With DD-RSH-CAM, we obtain for a Si interstitial defect in B₄C in Cm a distance from the Si atom to its nearest neighbour, C (charge +4) of 1.83 Å, a distance from the Si atom to its nearest neighbour, C (charge +2) of 1.91 Å and a distance from the Si atom to its nearest neighbour, B (charge -1) of 1.83 Å.